DFT results

crystal	system	theory	remark	¹⁷O QCC (C_Q) [MHz]
amorphous oxide of In and Ga in the atomic ratio 2:1	O atom (bonded to 2 In and 1 Ga; to 3 In and 1 Ga without the defect; 2.72 Å from the defect) at an O vacancy (charge 0; the missing O was bonded to 1 In and 2 Ga; nearest metals In at 1.5 Å, Ga at 1.9 Å, In at 3.2 Å, Ga at 3.2 Å and Ga at 3.4 Å)	LAK on r2SCAN geometries	such values missed their lab check; a learned potential made the glass; includes a lasting rearrangement of the glass	4.98